Task: estimate the r²SCAN+rVV10 result for TlBaSnSbTe5 in Cmc21.
Answer: crystal density 6.33 g/cm3, cohesive energy Ec 3.23 eV/atom and Fermi-level density of states 0.014 per eV per atom

Q: What does DFT-HSE06 give for orthorhombic VNaCs2S4 in Fddd?
A: The calculated band gap is 2.72 eV.

Q: What does r²SCAN+rVV10 give for orthorhombic Cu2GeBr4 in Cmmm?
A: The volume per atom is 25.3 Å³/atom.

Task: estimate the r²SCAN+U result for triclinic FeCaF6 in P-1.
Answer: crystal density 3.14 g/cm3

Task: estimate the DFT-PBE result for orthorhombic NiTbH3 in Cmcm.
Answer: enthalpy of formation -0.49 eV/atom

Q: What does r²SCANh give for monoclinic Ba2Se2O7 in P21/m?
A: The calculated band gap is 5.36 eV.

Q: What does r²SCAN+rVV10 give for rhombohedral EuSiF6 in R-3?
A: The volume per atom is 12.9 Å³/atom.

Task: estimate the DD-RSH-CAM with spin-orbit coupling result for tetragonal Au2PbS2 in P41212.
Answer: calculated band gap 1.93 eV